Computed values

formula	space group	theory	remark	mixing enthalpy with respect to P4̄m2 Zr₂PdSb₃ and P4̄m2 Zr₂PdBi₃ [meV per atom]
Zr₄Pd₂Bi₃Sb₃	Fmm2	PBEsol	doubtful	28.30